Relaxed structures from a DFT study of these cases:
- Co(CO)3(NO) adsorbed on a full inhibitor layer of butanethiol (bound by BuSH → C4H9S* + ½ H2; 5.6 per nm²) on bare TiN(100)
- the reaction Co(CO)3(NO) → Co(CO)3* + NO* at a full inhibitor layer of butanethiol (bound by BuSH → C4H9S* + ½ H2; 5.6 per nm²) on bare TiN(100)
- the reaction Co(CO)3(NO) → O* + C3CoNO3* at a full inhibitor layer of butanethiol (bound by BuSH → C4H9S* + ½ H2; 5.6 per nm²) on bare TiN(100)
- the reaction [C4H9S]* + Co(CO)3(NO) → [C4H9S]Co(CO)2(NO)* + CO at a full inhibitor layer of butanethiol (bound by BuSH → C4H9S* + ½ H2; 5.6 per nm²) on bare TiN(100)
- Co(CO)3(NO) adsorbed on a full inhibitor layer of butanethiol (bound by BuSH → C4H9S* + ½ H2; 5.6 per nm²), less one molecule per cell, on bare TiN(100)
- the reaction [C4H9S]* + Co(CO)3(NO) → [C4H9S]Co(CO)2(NO)* + CO at a full inhibitor layer of butanethiol (bound by BuSH → C4H9S* + ½ H2; 5.6 per nm²), less one molecule per cell, on bare TiN(100)
- the reaction Co(CO)3(NO) → O* + C3CoNO3* at a full inhibitor layer of butanethiol (bound by BuSH → C4H9S* + ½ H2; 5.6 per nm²), less one molecule per cell, on bare TiN(100)

They can include metastable forms and reference structures, such as a clean host or a free molecule. Learned potentials proposed many of the starting structures, and made any amorphous part.

A slab (C43CoH90N81O4S10Ti80), relaxed in r2SCAN+rVV10 with the first 80 atoms held:
309
Lattice="13.3585 0 0 0 13.3585 0 0 0 32.5" pbc="T T F"
N 0 0 6
N 6.679 0 6
Ti 4.676 0.668 6
Ti 11.355 0.668 6
N 2.672 1.336 6
N 9.351 1.336 6
Ti 0.668 2.004 6
Ti 7.347 2.004 6
N 5.343 2.672 6
N 12.023 2.672 6
Ti 3.34 3.34 6
Ti 10.019 3.34 6
N 1.336 4.008 6
N 8.015 4.008 6
Ti 6.011 4.676 6
Ti 12.691 4.676 6
N 4.008 5.343 6
N 10.687 5.343 6
Ti 2.004 6.011 6
Ti 8.683 6.011 6
N 0 6.679 6
N 6.679 6.679 6
Ti 4.676 7.347 6
Ti 11.355 7.347 6
N 2.672 8.015 6
N 9.351 8.015 6
Ti 0.668 8.683 6
Ti 7.347 8.683 6
N 5.343 9.351 6
N 12.023 9.351 6
Ti 3.34 10.019 6
Ti 10.019 10.019 6
N 1.336 10.687 6
N 8.015 10.687 6
Ti 6.011 11.355 6
Ti 12.691 11.355 6
N 4.008 12.023 6
N 10.687 12.023 6
Ti 2.004 12.691 6
Ti 8.683 12.691 6
Ti 0 0 8.112
Ti 6.679 0 8.112
N 4.676 0.668 8.112
N 11.355 0.668 8.112
Ti 2.672 1.336 8.112
Ti 9.351 1.336 8.112
N 0.668 2.004 8.112
N 7.347 2.004 8.112
Ti 5.343 2.672 8.112
Ti 12.023 2.672 8.112
N 3.34 3.34 8.112
N 10.019 3.34 8.112
Ti 1.336 4.008 8.112
Ti 8.015 4.008 8.112
N 6.011 4.676 8.112
N 12.691 4.676 8.112
Ti 4.008 5.343 8.112
Ti 10.687 5.343 8.112
N 2.004 6.011 8.112
N 8.683 6.011 8.112
Ti 0 6.679 8.112
Ti 6.679 6.679 8.112
N 4.676 7.347 8.112
N 11.355 7.347 8.112
Ti 2.672 8.015 8.112
Ti 9.351 8.015 8.112
N 0.668 8.683 8.112
N 7.347 8.683 8.112
Ti 5.343 9.351 8.112
Ti 12.023 9.351 8.112
N 3.34 10.019 8.112
N 10.019 10.019 8.112
Ti 1.336 10.687 8.112
Ti 8.015 10.687 8.112
N 6.011 11.355 8.112
N 12.691 11.355 8.112
Ti 4.008 12.023 8.112
Ti 10.687 12.023 8.112
N 2.004 12.691 8.112
N 8.683 12.691 8.112
Ti 4.663 0.661 10.235
Ti 11.366 0.674 10.223
Ti 0.655 1.997 10.235
Ti 7.358 2.009 10.224
Ti 3.351 3.345 10.223
Ti 10.005 3.333 10.235
Ti 5.998 4.668 10.235
Ti 12.702 4.681 10.223
Ti 1.99 6.004 10.235
Ti 8.694 6.016 10.223
Ti 11.342 7.34 10.235
Ti 4.687 7.353 10.224
Ti 0.679 8.688 10.223
Ti 7.334 8.676 10.235
Ti 3.326 10.012 10.235
Ti 10.03 10.025 10.222
Ti 12.678 11.348 10.235
Ti 6.022 11.36 10.223
Ti 2.015 12.696 10.223
Ti 8.67 12.684 10.235
N 6.673 0.008 10.266
N 2.666 1.344 10.266
N 9.355 1.326 10.269
N 5.347 2.662 10.269
N 12.017 2.68 10.266
N 1.34 3.997 10.269
N 8.009 4.016 10.266
N 10.69 5.333 10.269
N 4.001 5.352 10.266
N 6.683 6.669 10.269
N 13.352 6.687 10.266
N 2.675 8.005 10.269
N 9.345 8.023 10.265
N 12.027 9.341 10.268
N 5.337 9.359 10.266
N 1.33 10.695 10.266
N 8.019 10.677 10.268
N 4.011 12.013 10.269
N 10.681 12.031 10.266
N 0.004 13.349 10.269
N 4.608 0.636 12.294
N 11.414 0.698 12.256
N 0.6 1.972 12.293
N 7.405 2.034 12.258
N 9.951 3.308 12.293
N 3.398 3.369 12.258
N 5.943 4.644 12.293
N 12.749 4.705 12.257
N 1.935 5.979 12.292
N 8.741 6.041 12.258
N 11.286 7.315 12.291
N 4.734 7.377 12.258
N 0.727 8.713 12.258
N 7.279 8.651 12.292
N 3.271 9.987 12.292
N 10.079 10.05 12.255
N 12.623 11.323 12.293
N 6.07 11.385 12.259
N 2.062 12.721 12.257
N 8.615 12.659 12.293
Ti 6.671 0.023 12.377
Ti 9.365 1.313 12.371
Ti 2.663 1.358 12.376
Ti 5.357 2.648 12.373
Ti 12.014 2.695 12.375
Ti 1.35 3.984 12.371
Ti 8.006 4.031 12.376
Ti 10.701 5.32 12.371
Ti 3.999 5.366 12.375
Ti 6.693 6.657 12.372
Ti 13.349 6.702 12.375
Ti 2.685 7.992 12.372
Ti 9.342 8.037 12.373
Ti 12.037 9.329 12.371
Ti 5.334 9.374 12.375
Ti 1.327 10.709 12.375
Ti 8.029 10.665 12.37
Ti 4.022 12 12.372
Ti 10.679 12.045 12.375
Ti 0.014 13.335 12.371
S 10.281 0.08 14.511
S 6.269 1.415 14.518
S 2.261 2.746 14.514
S 11.611 4.089 14.513
S 7.6 5.426 14.516
S 3.589 6.756 14.513
S 12.937 8.097 14.513
S 8.941 9.436 14.505
S 4.925 10.765 14.515
S 0.926 12.1 14.513
H 1.406 5.937 15.146
H 4.092 0.597 15.177
H 0.081 1.927 15.161
H 9.43 3.276 15.163
H 5.418 4.617 15.168
H 10.751 7.291 15.153
H 6.759 8.627 15.151
H 2.743 9.952 15.16
H 12.105 11.287 15.168
H 8.102 12.628 15.17
C 5.049 0.744 15.691
C 1.036 2.074 15.68
C 10.385 3.422 15.68
C 6.373 4.764 15.685
C 2.357 6.084 15.67
C 11.704 7.432 15.675
C 7.713 8.772 15.669
C 3.698 10.091 15.678
C 13.062 11.429 15.683
C 9.06 12.771 15.683
H 1.395 1.087 15.98
H 10.743 2.435 15.982
H 6.729 3.777 15.991
H 2.714 5.097 15.973
H 12.057 6.443 15.975
H 8.068 7.785 15.975
H 4.053 9.1 15.971
H 0.061 10.44 15.979
H 9.418 11.783 15.981
H 5.409 13.115 15.99
H 5.79 6.64 16.547
H 1.764 7.953 16.543
H 11.119 9.302 16.548
H 7.131 10.648 16.533
H 8.478 1.282 16.56
H 4.463 2.613 16.566
H 0.444 3.942 16.553
H 9.797 5.292 16.553
H 3.108 11.952 16.57
H 12.483 13.297 16.564
C 8.904 0.328 16.887
C 4.886 1.658 16.895
C 0.867 2.988 16.883
C 10.219 4.338 16.883
C 6.207 5.686 16.884
C 2.18 6.997 16.874
C 11.538 8.347 16.879
C 7.549 9.694 16.868
C 3.536 10.997 16.89
C 12.902 12.34 16.89
H 9.896 0.548 17.299
H 5.875 1.878 17.314
H 1.855 3.209 17.304
H 11.208 4.558 17.304
H 7.196 5.904 17.305
H 3.163 7.211 17.308
H 12.526 8.563 17.301
H 8.538 9.91 17.29
H 4.526 11.218 17.305
H 0.534 12.554 17.31
H 12.356 2.159 17.547
H 8.349 3.51 17.548
H 4.332 4.869 17.55
H 0.299 6.171 17.512
H 9.665 7.521 17.54
H 5.674 8.875 17.531
H 3.018 0.824 17.561
H 1.671 10.163 17.565
H 11.029 11.519 17.554
H 7.038 12.863 17.572
C 1.284 6.382 17.944
C 6.665 9.088 17.949
C 4.006 1.048 17.981
C 13.346 2.374 17.966
C 9.34 3.726 17.967
C 5.322 5.084 17.97
C 10.654 7.736 17.961
C 2.666 10.373 17.975
C 12.021 11.727 17.972
C 8.034 13.076 17.979
H 1.696 5.412 18.241
H 4.429 0.086 18.29
H 0.406 1.407 18.263
H 9.758 2.758 18.264
H 5.735 4.118 18.276
H 11.071 6.769 18.26
H 7.079 8.12 18.251
H 3.085 9.402 18.261
H 12.434 10.756 18.264
H 8.453 12.107 18.272
H 3.431 2.916 18.931
H 12.775 4.232 18.94
H 8.768 5.584 18.94
H 4.753 6.954 18.926
H 0.715 8.24 18.919
H 10.088 9.599 18.93
H 6.094 10.949 18.922
H 11.462 0.225 18.954
H 7.474 1.576 18.956
H 2.11 12.225 18.972
C 7.907 0.605 19.21
C 3.855 1.946 19.202
C 13.202 3.26 19.197
C 9.196 4.612 19.197
C 5.178 5.982 19.192
C 1.132 7.263 19.177
C 10.509 8.624 19.19
C 6.525 9.977 19.176
C 2.538 11.249 19.214
C 11.884 12.608 19.207
H 7.497 10.159 19.642
H 8.886 0.79 19.661
H 4.824 2.129 19.674
H 0.815 3.442 19.663
H 10.168 4.795 19.664
H 6.149 6.165 19.66
H 2.098 7.435 19.656
H 11.479 8.801 19.662
H 3.519 11.429 19.662
H 12.858 12.783 19.673
H 12.554 2.797 19.945
H 8.548 4.149 19.945
H 4.526 5.529 19.943
H 0.471 6.802 19.914
H 9.854 8.166 19.936
H 5.878 9.509 19.922
H 7.27 0.145 19.967
H 3.204 1.491 19.951
H 1.904 10.779 19.97
H 11.235 12.145 19.954
O 5.089 12.963 21.422
O 3.592 8.647 21.54
C 5.153 12.007 22.042
C 4.238 9.39 22.118
O 7.95 9.558 22.522
C 6.892 9.94 22.71
Co 5.242 10.536 23.041
N 4.852 10.723 24.62
O 4.575 10.849 25.73

A slab (C43CoH90N81O4S10Ti80), relaxed in r2SCAN+rVV10 with the first 80 atoms held:
309
Lattice="13.3585 0 0 0 13.3585 0 0 0 32.5" pbc="T T F"
N 0 0 6
N 6.679 0 6
Ti 4.676 0.668 6
Ti 11.355 0.668 6
N 2.672 1.336 6
N 9.351 1.336 6
Ti 0.668 2.004 6
Ti 7.347 2.004 6
N 5.343 2.672 6
N 12.023 2.672 6
Ti 3.34 3.34 6
Ti 10.019 3.34 6
N 1.336 4.008 6
N 8.015 4.008 6
Ti 6.011 4.676 6
Ti 12.691 4.676 6
N 4.008 5.343 6
N 10.687 5.343 6
Ti 2.004 6.011 6
Ti 8.683 6.011 6
N 0 6.679 6
N 6.679 6.679 6
Ti 4.676 7.347 6
Ti 11.355 7.347 6
N 2.672 8.015 6
N 9.351 8.015 6
Ti 0.668 8.683 6
Ti 7.347 8.683 6
N 5.343 9.351 6
N 12.023 9.351 6
Ti 3.34 10.019 6
Ti 10.019 10.019 6
N 1.336 10.687 6
N 8.015 10.687 6
Ti 6.011 11.355 6
Ti 12.691 11.355 6
N 4.008 12.023 6
N 10.687 12.023 6
Ti 2.004 12.691 6
Ti 8.683 12.691 6
Ti 0 0 8.112
Ti 6.679 0 8.112
N 4.676 0.668 8.112
N 11.355 0.668 8.112
Ti 2.672 1.336 8.112
Ti 9.351 1.336 8.112
N 0.668 2.004 8.112
N 7.347 2.004 8.112
Ti 5.343 2.672 8.112
Ti 12.023 2.672 8.112
N 3.34 3.34 8.112
N 10.019 3.34 8.112
Ti 1.336 4.008 8.112
Ti 8.015 4.008 8.112
N 6.011 4.676 8.112
N 12.691 4.676 8.112
Ti 4.008 5.343 8.112
Ti 10.687 5.343 8.112
N 2.004 6.011 8.112
N 8.683 6.011 8.112
Ti 0 6.679 8.112
Ti 6.679 6.679 8.112
N 4.676 7.347 8.112
N 11.355 7.347 8.112
Ti 2.672 8.015 8.112
Ti 9.351 8.015 8.112
N 0.668 8.683 8.112
N 7.347 8.683 8.112
Ti 5.343 9.351 8.112
Ti 12.023 9.351 8.112
N 3.34 10.019 8.112
N 10.019 10.019 8.112
Ti 1.336 10.687 8.112
Ti 8.015 10.687 8.112
N 6.011 11.355 8.112
N 12.691 11.355 8.112
Ti 4.008 12.023 8.112
Ti 10.687 12.023 8.112
N 2.004 12.691 8.112
N 8.683 12.691 8.112
Ti 4.662 0.661 10.235
Ti 11.366 0.674 10.223
Ti 0.655 1.997 10.235
Ti 7.358 2.009 10.224
Ti 3.351 3.345 10.223
Ti 10.005 3.333 10.235
Ti 5.999 4.668 10.235
Ti 12.702 4.681 10.223
Ti 1.991 6.004 10.235
Ti 8.694 6.017 10.223
Ti 11.341 7.34 10.235
Ti 4.687 7.353 10.223
Ti 0.679 8.688 10.223
Ti 7.334 8.676 10.235
Ti 3.327 10.012 10.235
Ti 10.03 10.024 10.223
Ti 12.677 11.348 10.235
Ti 6.023 11.36 10.224
Ti 2.015 12.696 10.223
Ti 8.67 12.684 10.235
N 6.673 0.008 10.266
N 2.666 1.344 10.266
N 9.354 1.326 10.269
N 5.347 2.662 10.269
N 12.016 2.68 10.266
N 1.34 3.997 10.269
N 8.009 4.016 10.266
N 10.69 5.333 10.269
N 4.002 5.352 10.266
N 6.683 6.669 10.269
N 13.352 6.687 10.266
N 2.676 8.005 10.268
N 9.345 8.023 10.266
N 12.026 9.341 10.269
N 5.337 9.359 10.266
N 1.33 10.695 10.266
N 8.019 10.677 10.269
N 4.011 12.013 10.269
N 10.68 12.031 10.266
N 0.004 13.348 10.268
N 4.607 0.636 12.292
N 11.413 0.698 12.257
N 0.6 1.972 12.292
N 7.406 2.034 12.258
N 9.951 3.308 12.293
N 3.398 3.37 12.258
N 5.944 4.644 12.293
N 12.749 4.705 12.257
N 1.936 5.979 12.292
N 8.742 6.041 12.258
N 11.287 7.315 12.293
N 4.735 7.378 12.256
N 0.727 8.713 12.257
N 7.28 8.651 12.294
N 3.272 9.987 12.293
N 10.077 10.049 12.257
N 12.622 11.323 12.292
N 6.07 11.384 12.259
N 2.063 12.72 12.257
N 8.615 12.659 12.292
Ti 6.67 0.023 12.376
Ti 9.365 1.314 12.372
Ti 2.663 1.358 12.375
Ti 5.357 2.649 12.371
Ti 12.014 2.695 12.375
Ti 1.35 3.984 12.371
Ti 8.006 4.031 12.376
Ti 10.701 5.321 12.372
Ti 3.999 5.366 12.374
Ti 6.694 6.657 12.372
Ti 13.35 6.702 12.375
Ti 2.686 7.992 12.37
Ti 9.342 8.038 12.376
Ti 12.037 9.328 12.371
Ti 5.335 9.374 12.376
Ti 1.327 10.709 12.375
Ti 8.029 10.664 12.372
Ti 4.022 11.999 12.372
Ti 10.678 12.046 12.375
Ti 0.014 13.336 12.371
S 10.271 0.085 14.512
S 6.265 1.415 14.514
S 2.257 2.745 14.512
S 11.611 4.092 14.514
S 7.601 5.424 14.516
S 3.596 6.757 14.507
S 12.949 8.096 14.513
S 8.943 9.431 14.516
S 4.929 10.76 14.518
S 0.918 12.102 14.51
H 1.414 5.938 15.141
H 12.091 11.293 15.149
H 4.084 0.601 15.162
H 0.075 1.931 15.157
H 9.43 3.285 15.17
H 5.42 4.612 15.166
H 10.768 7.293 15.178
H 6.767 8.612 15.172
H 2.747 9.941 15.157
H 8.09 12.631 15.163
C 5.039 0.745 15.68
C 1.03 2.073 15.675
C 10.386 3.427 15.685
C 6.375 4.757 15.684
C 2.367 6.08 15.663
C 11.728 7.431 15.688
C 7.722 8.761 15.688
C 3.699 10.087 15.679
C 13.044 11.437 15.671
C 9.045 12.776 15.68
H 1.385 1.084 15.973
H 10.742 2.439 15.985
H 6.731 3.769 15.985
H 2.723 5.09 15.957
H 12.082 6.441 15.984
H 8.083 7.776 15.99
H 4.056 9.1 15.981
H 0.039 10.45 15.974
H 9.403 11.789 15.981
H 5.395 13.115 15.979
H 3.115 11.96 16.548
H 12.445 13.305 16.54
H 8.457 1.287 16.554
H 4.455 2.614 16.558
H 0.446 3.941 16.553
H 9.807 5.299 16.561
H 5.793 6.629 16.556
H 1.771 7.939 16.555
H 11.152 9.301 16.566
H 7.136 10.634 16.557
C 8.88 0.333 16.883
C 4.873 1.657 16.886
C 0.867 2.985 16.881
C 10.227 4.343 16.889
C 6.209 5.672 16.887
C 2.196 6.982 16.874
C 11.579 8.347 16.893
C 7.554 9.679 16.889
C 3.523 11.001 16.883
C 12.875 12.355 16.872
H 9.87 0.553 17.302
H 5.862 1.872 17.31
H 1.857 3.201 17.3
H 11.218 4.559 17.307
H 7.197 5.887 17.311
H 3.183 7.2 17.3
H 12.574 8.568 17.298
H 8.542 9.895 17.314
H 4.506 11.21 17.32
H 0.505 12.582 17.288
H 2.998 0.836 17.542
H 4.331 4.856 17.545
H 0.322 6.154 17.53
H 5.677 8.859 17.546
H 1.637 10.178 17.505
H 11.015 11.511 17.548
H 12.354 2.162 17.551
H 8.355 3.522 17.559
H 9.721 7.516 17.592
H 7.011 12.865 17.552
C 1.318 6.347 17.944
C 2.615 10.397 17.948
C 3.988 1.044 17.965
C 13.346 2.373 17.966
C 9.348 3.733 17.975
C 5.321 5.065 17.967
C 10.717 7.741 17.993
C 6.667 9.07 17.97
C 12.005 11.74 17.961
C 8.003 13.079 17.968
H 1.73 5.368 18.208
H 4.4 0.073 18.259
H 0.403 1.404 18.26
H 9.763 2.763 18.27
H 5.732 4.094 18.265
H 11.144 6.778 18.296
H 7.079 8.101 18.269
H 3.024 9.432 18.269
H 12.435 10.779 18.262
H 8.421 12.11 18.263
H 11.411 0.237 18.925
H 7.44 1.58 18.943
H 3.428 2.903 18.941
H 12.783 4.231 18.946
H 8.789 5.594 18.95
H 4.763 6.929 18.941
H 6.103 10.933 18.938
H 2.06 12.283 18.878
H 0.766 8.173 18.997
H 10.127 9.6 18.954
C 7.864 0.606 19.199
C 3.846 1.926 19.198
C 13.21 3.257 19.199
C 9.213 4.619 19.206
C 5.18 5.952 19.198
C 1.201 7.191 19.205
C 10.586 8.643 19.214
C 6.521 9.957 19.199
C 2.437 11.297 19.164
C 11.858 12.633 19.186
H 2.185 7.354 19.649
H 11.568 8.859 19.645
H 12.83 12.836 19.642
H 8.837 0.784 19.665
H 4.817 2.099 19.669
H 0.825 3.436 19.662
H 10.187 4.798 19.669
H 6.15 6.125 19.669
H 7.491 10.134 19.672
H 3.385 11.445 19.688
H 7.215 0.145 19.948
H 3.19 1.467 19.941
H 12.565 2.793 19.949
H 4.524 5.495 19.943
H 0.573 6.696 19.949
H 5.865 9.499 19.942
H 1.726 10.863 19.872
H 11.226 12.166 19.946
H 8.566 4.16 19.956
H 9.976 8.176 19.99
O 3.42 8.914 21.542
O 12.208 7.301 21.99
C 2.381 9.031 22.002
O 0.119 12.004 22.246
N 12.996 8.089 22.276
C 0.375 10.907 22.428
Co 0.761 9.192 22.729
C 1.133 9.197 24.471
O 1.356 9.183 25.589

A slab (C43CoH90N81O4S10Ti80), relaxed in r2SCAN+rVV10 with the first 80 atoms held:
309
Lattice="13.3585 0 0 0 13.3585 0 0 0 32.5" pbc="T T F"
N 0 0 6
N 6.679 0 6
Ti 4.676 0.668 6
Ti 11.355 0.668 6
N 2.672 1.336 6
N 9.351 1.336 6
Ti 0.668 2.004 6
Ti 7.347 2.004 6
N 5.343 2.672 6
N 12.023 2.672 6
Ti 3.34 3.34 6
Ti 10.019 3.34 6
N 1.336 4.008 6
N 8.015 4.008 6
Ti 6.011 4.676 6
Ti 12.691 4.676 6
N 4.008 5.343 6
N 10.687 5.343 6
Ti 2.004 6.011 6
Ti 8.683 6.011 6
N 0 6.679 6
N 6.679 6.679 6
Ti 4.676 7.347 6
Ti 11.355 7.347 6
N 2.672 8.015 6
N 9.351 8.015 6
Ti 0.668 8.683 6
Ti 7.347 8.683 6
N 5.343 9.351 6
N 12.023 9.351 6
Ti 3.34 10.019 6
Ti 10.019 10.019 6
N 1.336 10.687 6
N 8.015 10.687 6
Ti 6.011 11.355 6
Ti 12.691 11.355 6
N 4.008 12.023 6
N 10.687 12.023 6
Ti 2.004 12.691 6
Ti 8.683 12.691 6
Ti 0 0 8.112
Ti 6.679 0 8.112
N 4.676 0.668 8.112
N 11.355 0.668 8.112
Ti 2.672 1.336 8.112
Ti 9.351 1.336 8.112
N 0.668 2.004 8.112
N 7.347 2.004 8.112
Ti 5.343 2.672 8.112
Ti 12.023 2.672 8.112
N 3.34 3.34 8.112
N 10.019 3.34 8.112
Ti 1.336 4.008 8.112
Ti 8.015 4.008 8.112
N 6.011 4.676 8.112
N 12.691 4.676 8.112
Ti 4.008 5.343 8.112
Ti 10.687 5.343 8.112
N 2.004 6.011 8.112
N 8.683 6.011 8.112
Ti 0 6.679 8.112
Ti 6.679 6.679 8.112
N 4.676 7.347 8.112
N 11.355 7.347 8.112
Ti 2.672 8.015 8.112
Ti 9.351 8.015 8.112
N 0.668 8.683 8.112
N 7.347 8.683 8.112
Ti 5.343 9.351 8.112
Ti 12.023 9.351 8.112
N 3.34 10.019 8.112
N 10.019 10.019 8.112
Ti 1.336 10.687 8.112
Ti 8.015 10.687 8.112
N 6.011 11.355 8.112
N 12.691 11.355 8.112
Ti 4.008 12.023 8.112
Ti 10.687 12.023 8.112
N 2.004 12.691 8.112
N 8.683 12.691 8.112
Ti 4.681 0.657 10.223
Ti 11.359 0.675 10.225
Ti 0.663 1.979 10.218
Ti 7.378 1.997 10.226
Ti 3.361 3.336 10.2
N 10.686 5.344 10.193
Ti 1.959 6.018 10.245
N 6.678 6.675 10.25
Ti 4.662 7.358 10.215
N 9.347 8.023 10.234
Ti 0.641 8.657 10.241
Ti 7.366 8.67 10.247
Ti 3.304 10.011 10.247
Ti 10.027 9.991 10.248
Ti 6.03 11.359 10.224
Ti 12.685 11.369 10.232
Ti 2.016 12.709 10.218
Ti 8.685 12.677 10.232
N 6.687 0.003 10.258
N 2.686 1.338 10.254
N 9.366 1.345 10.301
N 5.361 2.665 10.274
N 12.022 2.675 10.259
Ti 10.039 3.382 10.292
N 1.339 3.998 10.25
N 8.025 4.016 10.27
Ti 6.012 4.667 10.251
Ti 12.645 4.706 10.251
N 3.994 5.352 10.266
Ti 8.736 6.027 10.259
N 13.333 6.681 10.257
Ti 11.321 7.315 10.254
N 2.655 8.005 10.265
N 12.018 9.348 10.267
N 5.336 9.359 10.271
N 1.32 10.69 10.285
N 8.022 10.674 10.26
N 4.012 12.007 10.264
N 10.683 12.019 10.276
N 0.004 13.352 10.287
N 11.399 0.693 12.224
N 0.727 1.973 12.238
N 3.376 3.374 12.216
N 12.78 4.589 12.17
N 8.625 6.019 12.212
N 4.71 7.385 12.239
N 2.072 12.733 12.226
N 4.669 0.633 12.289
N 7.402 2.039 12.255
Ti 5.341 2.646 12.336
Ti 1.326 3.986 12.268
N 5.95 4.665 12.319
N 1.883 5.97 12.294
Ti 6.663 6.665 12.286
N 11.295 7.36 12.256
N 7.284 8.64 12.312
N 0.693 8.674 12.259
N 3.24 9.978 12.286
N 10.071 10.039 12.326
N 6.067 11.382 12.258
N 12.639 11.363 12.289
N 8.64 12.662 12.29
Ti 6.689 0.015 12.423
Ti 9.36 1.276 12.413
Ti 2.715 1.355 12.448
Ti 11.994 2.706 12.43
Ti 8.057 4.026 12.35
Ti 3.995 5.365 12.36
Ti 2.635 7.967 12.367
Ti 5.298 9.371 12.363
Ti 12.043 9.376 12.405
Ti 1.316 10.711 12.412
Ti 8.013 10.683 12.37
Ti 4.026 12.011 12.362
Ti 10.695 12.04 12.41
Ti 0.031 0.024 12.475
N 10.038 3.349 12.491
Ti 13.233 6.628 12.729
Ti 9.314 8.043 12.883
Ti 10.683 5.728 13.293
O 12.348 5.959 14.169
N 9.715 6.943 14.332
S 3.581 6.772 14.477
S 4.827 10.8 14.467
S 1.096 12.286 14.511
S 6.755 1.077 14.618
S 3.135 2.444 14.617
S 12.972 2.456 14.631
S 7.407 5.29 14.619
S 12.967 8.889 14.609
S 8.642 9.763 14.605
S 10.489 13.298 14.565
H 5.277 4.414 14.966
H 2.638 9.996 15.15
H 6.392 9.149 15.226
H 1.376 6.074 15.255
C 6.125 4.505 15.649
C 3.612 10.119 15.634
H 12.396 11.656 15.587
H 11.246 3.648 15.723
C 2.384 6.107 15.681
H 7.597 7.96 15.726
C 7.376 9.027 15.679
H 8.522 12.458 15.669
H 4.96 13.297 15.713
Co 9.304 5.742 15.799
H 11.029 8.16 15.785
H 6.452 3.49 15.872
H 2.685 5.076 15.881
H 3.972 9.12 15.893
C 0.07 11.771 15.92
C 9.572 12.546 15.95
C 5.991 0.162 15.991
H 1.663 1.269 16.049
C 11.835 2.78 16.002
C 11.781 8.926 15.991
H 11.251 9.88 15.954
H 11.151 1.932 16.058
H 9.952 11.531 16.076
H 6.494 12.555 16.083
C 2.675 1.645 16.186
H 0.45 10.785 16.182
C 9.055 4.077 16.255
H 3.33 0.791 16.372
C 10.943 5.834 16.422
O 8.768 3.021 16.593
H 3.016 11.934 16.617
H 6.032 6.319 16.829
H 1.873 7.888 16.769
H 13.004 0.287 16.864
H 4.625 5.309 16.939
C 5.718 5.274 16.908
C 2.421 6.958 16.947
C 3.524 10.999 16.873
O 11.929 5.865 16.993
H 7.302 10.745 16.963
H 9.303 0.968 17.115
H 2.016 3.444 17.131
C 7.421 9.661 17.06
C 0.151 12.708 17.114
H 5.485 1.864 17.184
C 8.669 6.619 17.243
H 3.459 7.246 17.153
H 4.537 11.275 17.18
C 9.743 13.338 17.235
C 6.059 0.94 17.294
C 2.73 2.643 17.335
C 12.535 3.008 17.331
H 13.177 3.89 17.263
C 12.433 8.737 17.35
H 1.195 12.959 17.322
H 10.809 0.137 17.429
H 3.72 3.115 17.374
H 12.972 7.789 17.382
H 7.092 1.24 17.498
H 13.2 2.167 17.54
H 8.413 9.503 17.5
H 13.182 9.512 17.515
H 5.369 9.453 17.64
H 1.793 10.085 17.765
H 6.322 8.029 17.939
H 0.838 5.942 18.008
C 6.345 9.119 17.994
C 2.826 10.313 18.041
H 7.289 4.582 18.24
C 6.199 4.656 18.218
C 1.88 6.236 18.174
H 3.301 9.345 18.223
H 11.868 11.776 18.157
H 8.047 12.467 18.214
H 5.835 3.626 18.271
H 10.808 3.927 18.257
H 2.442 5.307 18.3
O 8.486 6.909 18.337
H 10.639 8.033 18.294
H 4.467 13.241 18.264
H 10.88 9.756 18.426
C 12.895 12.092 18.369
C 9.103 12.643 18.431
C 5.508 0.141 18.468
C 11.554 3.164 18.493
C 11.402 8.793 18.47
H 6.035 12.541 18.536
H 10.99 2.234 18.617
H 0.084 11.182 18.625
H 9.547 11.65 18.569
H 1.399 1.605 18.663
C 2.413 2.011 18.687
H 3.072 1.155 18.852
H 2.433 12.128 19.171
C 2.86 11.133 19.322
H 12.404 0.607 19.352
C 5.707 5.428 19.433
H 4.618 5.523 19.416
C 1.996 7.071 19.441
H 1.439 8.006 19.351
C 6.552 9.544 19.441
H 6.126 6.436 19.463
H 6.598 10.633 19.532
H 8.832 1.103 19.577
H 3.04 7.329 19.642
C 12.916 13.026 19.57
C 9.233 0.095 19.713
H 12.765 4.496 19.694
H 3.887 11.266 19.671
C 5.608 0.876 19.796
H 5.092 1.837 19.754
C 12.245 3.54 19.796
H 1.812 3.791 19.774
H 7.491 9.143 19.83
C 2.539 2.982 19.852
H 3.534 3.436 19.883
H 12.464 7.605 19.938
C 11.998 8.59 19.855
H 0.581 13.269 19.862
H 10.278 0.199 20.01
H 6.648 1.073 20.059
H 12.987 2.791 20.083
H 5.742 9.191 20.083
H 12.767 9.337 20.071
H 2.296 10.647 20.122
H 1.612 6.535 20.312
H 5.984 4.927 20.363
H 12.427 12.57 20.434
H 8.696 12.986 20.541
H 5.161 0.297 20.608
H 11.53 3.633 20.616
H 11.234 8.665 20.631
H 2.375 2.479 20.808
